a-Si<sub>0.58</sub>C<sub>0.19</sub>H<sub>0.16</sub>O<sub>0.07</sub> (mass density 2.481 g cm⁻³) by r2SCAN+rVV10 (remark: a learned potential made the glass) => pressure (−Tr(σ)/3) 1.1 GPa